Simulation summary

compound & symmetry & case & theory & remark & result \\
\hline
monoclinic Ir2CoAl3 & C2/m & - & DFT (PBE) & - & maximum local spin moment 0.211 Bohr magnetons \\
AgV3O2F6 & P21/c & - & DFT (r2SCAN) & - & maximum local spin moment 1.960 Bohr magnetons \\
orthorhombic neodymium oxychloride (NdOCl) & Cmme & - & WC & - & maximum local spin moment 2.960 Bohr magnetons \\
perovskite rubidium manganese trifluoride & - & +1% (001) biaxial strain & AM05 & - & maximum local spin moment 4.513 Bohr magnetons; energy relative to the unstrained structure 1.232 meV/atom; mean biaxial stress (tension positive) 1.167 GPa \\
BiVBr6 & - & nanosheet, uniaxial Δa/a_0 = +3%, with a the shortest lattice vector & WC & - & maximum local spin moment 1.856 Bohr magnetons \\
cubic ordered Cd0.25Zn0.75CrO3 & Im-3 & - & DFT (r2SCAN) & - & maximum local spin moment 2.260 Bohr magnetons \\
monoclinic CdMnSSe & Cm & -1% (001) biaxial strain & DFT (PBEsol) & - & maximum local spin moment 4.087 Bohr magnetons; energy relative to the unstrained structure 1.036 meV/atom; mean biaxial stress (tension positive) -0.651 GPa \\
monoclinic RhPt2Pd2Au3 & P2/m & -1% (001) biaxial strain & DFT (LDA) & doubtful & maximum local spin moment 0.000 Bohr magnetons \\
tetragonal Mn2NCl & P-4m2 & - & DFT (PBEsol) & doubtful & maximum local spin moment 2.483 Bohr magnetons \\
monoclinic MnFeB8 & P2/m & - & DFT (PBE) & - & maximum local spin moment 0.504 Bohr magnetons \\
monoclinic Hf2TiVO8 & P2 & - & DFT (PBEsol) & - & maximum local spin moment 0.935 Bohr magnetons \\
orthorhombic LuTiFe11 & Imm2 & - & DFT (PBE) & - & maximum local spin moment 2.460 Bohr magnetons \\